Calculated properties

the gas-phase ligand-exchange reaction Ga(CH₃)₃ + SiF₄ → Ga(CH₃)₂F + SiF₃CH₃ was studied in ωB97X-D3(BJ), where its length of the newly formed Ga–F bond in the first product equals 1.78 Å, its first-product Mayer bond order for the newly created Ga–F bond equals 0.93, its charge on Ga in the first product from Hirshfeld population analysis equals 0.59 e, its distance between the newly bonded Si and C atoms in the second product equals 1.83 Å, its Mayer bond order of the new Si-C bond in the second product equals 1.18 and its Hirshfeld (stockholder) charge on the second product's Si atom equals 0.59 e. the reaction SiCl* → Cl* + Si* on Ru/Si-terminated CsCl-type RuSi(110) precovered with 6.2 P per nm² (0.97 nm² cell) was studied in harmonic transition-state theory on rev-vdW-DF2 (remark: this method missed its lab check on clean surfaces' barriers; the surface itself rearranges; the barrier may be too high, as the path starts above the reactants' lowest state), where its log10 of the reverse reaction rate per site in s⁻¹ at unit coverages and 300 °C equals 12.6. A loss peak (mostly the O-H stretch of OH bonded to Ga) in the infrared difference spectrum (after less before, reacting groups only, field normal to the surface, 20 cm-1 line width) of the step O-H* + WF6 → O-WF5* + HF on amorphous InGaZnO₄ with 6.9 OH/nm² (1.2 nm² cell) was studied in r2SCAN+rVV10 (remark: such values missed their lab check in r2SCAN+rVV10; one small patch, and a learned potential made the glass; the product may have lower forms), where its harm. freq. equals 3814 cm^-1. wurtzite AlN with Mg on 16.7% of the cation sites and Sn on 16.7% of the cation sites (stress-free, one quasi-random Al32Mg8Sn8N48 cell, uniform polarization reversal through the layered hexagonal structure) was studied in DFT (PBEsol) (remark: the same calculation in r2SCAN+rVV10 missed its lab check; real films switch at far lower fields), where its intrinsic switching field from the maximum slope of the energy path, forward equals 24.3 MV/cm and its E_c,int from the path's maximum slope, backward direction equals 23.2 MV/cm. Within HSE06 on r2SCAN geometries, Ti_In substitutional defect at a 30° Shockley partial with P core in indium phosphide (InP) (F4̄3m, #216) (Burgers vector 1/6⟨112⟩, line along ⟨110⟩, glide plane (111), core structure: glide set, with its core atoms paired along the line, one defect per 16.7 Å of line) (remark: the same calculation in r2SCAN missed its lab check in Si) is found to have a dislocation binding energy for a Fermi level 0.55 eV above the valence band maximum, positive if attractive of 0.16 eV and a dislocation binding energy for a Fermi level 1.29 eV above the valence band maximum, positive if attractive of 0.32 eV. Within rev-vdW-DF2, the band of the rock of CH3 bonded to In (the lower in wavenumber of 2 such; 3 modes per cell) at the reacting site after the step InMe3 → InMe2* + Me* on bare Ru(0001) (1.0 nm² cell) (remark: such values missed their lab check in r2SCAN+rVV10; the product may have lower forms) is found to have an intensity-weighted mean harmonic frequency of 649 cm^-1. Within harmonic transition-state theory on RPBE//rev-vdW-DF2, the elementary step TaF* → Ta* + F* on the Al-terminated Al₃Ta(110) surface bearing 8.6 pre-adsorbed F per nm² (1.4 nm² cell) (remark: the surface itself rearranges; the layer rearranges into a higher form than its reference, and a lower one may exist; the barrier may be too high, as the path starts above the reactants' lowest state; the saddle has no imaginary mode on a rigid slab; may be too fast, as any rise to the separated fragments isn't counted) is found to have a log10 k_f(200 °C) in s⁻¹ of -15.3, a log10 k_f(300 °C) in s⁻¹ of -10.5 and a log10 k_f(400 °C) in s⁻¹ of -7.0. Within BEEF-vdW on rev-vdW-DF2 geometries, an ordered monolayer of the silanetriol C12H12O3Si (O-H* + R-Si(OH)3 → O-Si(OH)2R* + H2O, R = biphenyl-4-yl) on 4H-SiC(0001) with one OH on every top-layer Si atom (3.49 molecules per nm², 2 per cell) (remark: not checked against measurements; on the hexagonally stacked one of this polytype's two terraces; the silanes aren't cross-linked) is found to have an average reaction energy per adsorbate (uncoated surface and gas as reference, negative = favourable) of -0.29 eV. a parallel bilayer of GaSe-type GaTe in AbbA BccB stacking (sites lettered from the bottom, anions in capitals) was studied in rev-vdW-DF2 (remark: not checked against measurements), where its potential step (top vacuum minus bottom vacuum) equals -50.8 mV, its interlayer C-mode frequency (rigid-layer approximation) equals 12.8 cm^-1, its interlayer breathing mode frequency in the rigid-layer approximation equals 21.6 cm^-1 and its mean on-site electrostatic potential of the top layer with respect to that of the bottom layer equals -52.6 mV. Within HSE06 on r2SCAN geometries, the nearest metal to an H on metal at interstitial H (charge -1) in amorphous Ga-Zn oxide (Ga:Zn = 5:1) (remark: such values missed their lab check; a learned potential made the glass; some sites include a lasting rearrangement of the glass; most sites probably have a lower form) is found to have a largest absolute ⁷¹Ga NQCC (C_Q) across 26 sites where that atom is Ga of 36.5 MHz, a 1σ dispersion of the absolute quadrupole coupling constant C_Q of gallium-71 over 26 sites occupied by gallium of 7.6 MHz, a mean ⁷¹Ga quadrupolar coupling strength C_Q (magnitude) over 11 sites bonded to 3 O and 1 H of 22.1 MHz and a mean ⁷¹Ga quadrupolar coupling strength C_Q (magnitude) over 13 sites bonded to 4 O and 1 H of 23.3 MHz. Within HSE06 hybrid DFT, 6.25 cat.% Al + 3.12 cat.% Ti co-doped tetragonal Hf₀.₅Zr₀.₅O₂ (P42/nmc) with compensating O vacancies on 1.56% of O sites (stress-free, one quasi-random Zr15Hf14Al2TiO63 cell) (remark: not checked against measurements; the tetragonal cell is distorted, and is tetragonal only on average) is found to have an orientationally averaged ε_∞ of 4.48. Within HSE06 on r2SCAN geometries, Si on Sb's site at the Sb core of the 90° Shockley partial in GaSb (F-43m) (Burgers vector 1/6⟨112⟩, line along ⟨110⟩, glide plane (111), core structure: glide set, with the double-period reconstruction, one defect per 17.3 Å of line) (remark: the same calculation in r2SCAN missed its lab check in Si; includes the potential of a charged line, which depends on the cell; an electronic state is unsure) is found to have a dislocation binding energy of the defect with charge -1, positive if attractive of 0.43 eV. An O atom (bonded to 2 In and 2 Zn at 1.95 to 2.12 Å) in amorphous indium-zinc oxide (1:3 In:Zn) (defect-free, quenched sample 5) was studied in HSE06 on r2SCAN geometries (remark: such values missed their lab check; a learned potential made the glass), where its nuclear quadrupole coupling constant C_Q of ¹⁷O equals -2.65 MHz. Within HSE06 hybrid DFT, near-interface N_O plus H in an a-Al₂O₃/a-In₃GaZn₂O₈ stack (2.4 Å into the amorphous In3GaZn2O8 from interface 1) (remark: one site in one model; a metastable level; the glass itself may hold the carrier; the passivant doesn't stay bonded at the defect; includes a wider rearrangement of the stack; its depth differs with its charge; this method missed its lab check) is found to have a +5/+4 CTL referenced to the VBM of amorphous In₃GaZn₂O₈ of 2.14 eV and a +4/+3 CTL referenced to the VBM of amorphous In₃GaZn₂O₈ of 1.37 eV. Within r2SCAN ΔSCF on r2SCAN+rVV10 geometries, a C atom (in a molecule with no bond to the surface; bonded to 2 N) of intact adsorbed 1,3-dimethylimidazol-2-ylidene on (OH + H)/Si(100)-(2×1) (one pair per dimer, all OH on one side of the row) (coverage 0.85 per nm²) (remark: not checked against measurements; the surface is metastable, as it has a lower form; at best metastable, as a reacted form is lower; less sure, as electrons probably drifted into a level that the hole pulls down) is found to have a C 1s binding energy shift with respect to the C atom bonded to 2 N in IMe vapour of 0.39 eV and a final-state (screening) part of the C 1s shift (relative to C bonded to 2 N in gaseous IMe) of -1.29 eV. the aqueous-phase reaction of OH⁻ with Si(SiH₃)F₂-SiH₃ (Si cluster model) that breaks the Si-Si bond (4 further explicit waters, etchant at 1 mol/L, associative path) was studied in r2SCAN-D4/SMD//B3LYP-D4 (remark: this method missed its lab check), where its effective activation Gibbs energy at 25 °C (maximum rise above the lowest preceding minimum, reactants included) equals 45.0 kJ/mol and its log10 of the Eyring rate constant per bond (s⁻¹) at 25 °C and 1 M etchant equals 4.9. Be-doped layered hexagonal ZnO (8.33% of cation sites, layers held flat) (clamped to the wurtzite phase's (0001) plane at +2% biaxial strain, one quasi-random Zn44Be4O48 cell) was studied in r2SCAN meta-GGA (remark: not checked against measurements), where its relative energy with respect to the wurtzite film equals 162.8 meV per formula unit. an O vacancy with added 2 F near the interface of SiO2 on the polar faces of 4H-SiC (2.6 Å into the amorphous SiO2 from interface 1, the Si face, (0001), of 4H-SiC against SiO2) was studied in HSE06 hybrid DFT (remark: one site in one model; not checked against measurements), where its −ΔE for the capture of 2 free F atoms, with q = 0 before and after capture equals 10.08 eV, its binding energy (positive if bound) relative to 2 free F atoms (Fermi level at the VBM of 4H-SiC) equals 8.81 eV, its binding energy (positive if bound) relative to 2 free F atoms (Fermi level at mid-gap of 4H-SiC) equals 10.08 eV and its binding energy (positive if bound) relative to 2 free F atoms (Fermi level at the CBM of 4H-SiC) equals 10.08 eV. Within RPBE//rev-vdW-DF2, SiH₃CH₃(ads) → SiH₂CH₃(ads) + H(ads) on Ni-terminated δ-Ni₂Si(100) (axes b < a < c), Cl-precovered at 5.7 nm⁻² (1.05 nm² cell) (remark: the saddle is mainly another motion than the bond's breaking) is found to have an E_a from the adsorbed reactant of 0.51 eV, a transition-state energy relative to the gas-phase reactant of -0.02 eV and a transition-state energy relative to that on the clean surface, both referenced to the gas phase of 0.85 eV. Within HSE06 hybrid DFT, the Be_C–Mg_C pair in diamond (carbon) (in its lowest form at each charge) is found to have a transition level ε(−1/−2) measured from the VBM of 3.15 eV, a d(E_T − E_V)/dp, -1/-2 level of 4 meV/GPa and a pressure coefficient of the depth of the (-1/-2) charge transition level below the conduction band edge of 2 meV/GPa. Within RPBE//rev-vdW-DF2, CH₃CH₂CH₂* → CH₃CHCH₂* + H* on Co/Si-terminated CoSi₂(110) (remark: not checked against measurements) is found to have a ΔE of reaction with adsorbates at infinite separation of 0.00 eV. the gas-phase reaction Ti(nPr)(OMe)3 → Ti(OMe)3 + nPr was studied in a collision-limit estimate on r2SCAN-D4//PBE0-D3(BJ) (remark: not checked against measurements), where its log10 of the upper limit to the high-pressure-limit rate constant (s⁻¹) at 200 °C equals -4.2, its log10 of the upper limit to the high-pressure-limit rate constant (s⁻¹) at 300 °C equals 0.1 and its log10 of the upper limit to the high-pressure-limit rate constant (s⁻¹) at 400 °C equals 3.2. Within harmonic transition-state theory on r2SCAN+rVV10//rev-vdW-DF2, the reaction SiCl* + H* → HCl* + Si* on Ni/Si-terminated NiSi(010) (axes b < a < c) (remark: the same calculation in rev-vdW-DF2 missed its lab check on barriers; only an estimate, as no saddle converged) is found to have a log10 of the forward rate constant in s⁻¹ at 200 °C, per site at unit coverages of -4.0, a log10 of the forward rate constant in s⁻¹ at 300 °C, per site at unit coverages of -0.7, a log10 of the forward rate constant in s⁻¹ at 400 °C, per site at unit coverages of 1.6 and a log10 of the reverse reaction rate per site in s⁻¹ at unit coverages and 300 °C of 13.1. a single Ag adatom at a B step (with a triangular microfacet) of Pt(111) was studied in DFT (PBEsol), where its ΔE(terrace → step foot) equals -0.565 eV. Within RPBE//rev-vdW-DF2, Al(CH3)2 adsorbed on Al/Sc-terminated Al3Sc(111) precovered with 8.6 Br per nm² (1.16 nm² cell) (remark: the same calculation in rev-vdW-DF2 missed its lab check on clean surfaces; the layer rearranges into a higher form than its reference, and a lower one may exist; an adsorbed state may be short-lived) is found to have a reaction energy of formation from solid aluminum, gaseous CH₄ and gaseous H₂ of 1.13 eV. Within HSE06 on r2SCAN geometries, an O atom (bonded to 3 In and 1 Zn at 2.04 to 2.17 Å) (the higher in coupling of 2 such) in amorphous In-Zn oxide (In:Zn = 2:1) (defect-free, quenched sample 5) (remark: such values missed their lab check; a learned potential made the glass) is found to have a nuclear quadrupole coupling constant C_Q of ¹⁷O of 3.69 MHz. An ordered monolayer of the alcohol C12H26O (R-OH → RO* + ½ H2, R = dodecyl) on bare (110) surface of NiAl (4.33 molecules per nm², 1 per cell) was studied in rev-vdW-DF2 (remark: this kind of calculation missed its lab check; such tilts were far too large), where its cant angle of the chains from the surface normal equals 41 degrees. Within r2SCAN+rVV10, the initially clean TiO₂-terminated tetragonal SrTiO₃(001) slab with 14.9 HF per square nanometre adsorbed (1.21 nm² cell) (remark: a rebuilt layer, which a real surface needn't reach) is found to have a ΔE_vac vs. the unmodified surface (referenced to the potential deep in the slab) of 0.26 eV. Cu(dmap)2 adsorbed on Al-terminated θ-CuAl2(001) (dmap: 1-dimethylamino-2-propoxide) was studied in rev-vdW-DF2 (remark: a bond is so stretched that an adsorbate may be little more than its pieces), where its ΔE_ZPE upon adsorption equals 0.05 eV and its work function shift on adsorption at 1 adsorbate per 1.83 nm² equals -1.30 eV. Within r2SCAN meta-GGA, wurtzite-type GaN with beryllium substituted on 4.17% and zirconium on 4.17% of the cation sites (stress-free, one quasi-random Ga44Be2Zr2N48 cell) (remark: the same calculation in r2SCAN+rVV10 missed its lab check) is found to have an ordinary component of the high-frequency dielectric tensor, E ⊥ c of 5.48 and a high-frequency dielectric constant parallel to the c axis of 5.65. An ordered alloy with V on 1 of 16 W sites in W (Im-3m) (neutral W15V cell of symmetry Pm-3m, in tension along [100], other stresses relaxed) was studied in r2SCAN meta-GGA, where its lateral strain in the [010] direction at 15% elongation equals -4.3 %, its lateral strain in the [010] direction at 17.5% elongation equals -5.2 %, its lateral strain in the [010] direction at 18.8% elongation equals -5.6 % and its lateral strain in the [010] direction at 20% elongation equals -6.1 %. Within G0W0@ωB97X-D3(BJ)//ωB97X-D3(BJ), gaseous NMe2 (name: dimethylaminyl radical) (remark: not checked against measurements) is found to have a BE of occupied level 7 (levels counted from the highest, degeneracies grouped) of 15.5 eV, a BE of occupied level 8 (levels counted from the highest, degeneracies grouped) of 15.6 eV, a BE of occupied level 9 (levels counted from the highest, degeneracies grouped) of 16.0 eV, a BE of occupied level 10 (levels counted from the highest, degeneracies grouped) of 16.4 eV, a BE of occupied level 11 (levels counted from the highest, degeneracies grouped) of 19.8 eV and a BE of occupied level 12 (levels counted from the highest, degeneracies grouped) of 20.4 eV.